Computed values

crystal & symmetry & system & functional & change of the net moment by a vacancy [μB] \\
\hline
GaCd$_2$CuSe$_4$ & I-42m & neutral selenium vacancy (V$_\text{Se}$) & r2SCAN+rVV10 & 0.00 \\
TaSr$_2$Na$_3$O$_6$ & C2/m & neutral oxygen vacancy (V$_\text{O}$) & r²SCAN & 0.00 \\
chalcopyrite SnZnP$_2$ & I-42d & neutral zinc vacancy (V$_\text{Zn}$) & r²SCAN & 0.00 \\
cubic MoAg$_2$O$_4$ & - & neutral oxygen vacancy (V$_\text{O}$) & HSE & 0.00 \\
InScS$_3$ & C2/m & neutral sulfur vacancy (V$_\text{S}$) & r2SCAN+rVV10 & 0.00 \\
SnTi$_9$O$_{20}$ & C2/m & neutral oxygen vacancy (V$_\text{O}$) & r²SCAN & 0.00 \\
Sc$_3$BO$_6$ & Cmc2$_1$ & neutral oxygen vacancy (V$_\text{O}$) & r²SCAN & 0.00 \\
GaLaTe$_2$ & Cmcm & neutral gallium vacancy (V$_\text{Ga}$) & r²SCAN & 0.00 \\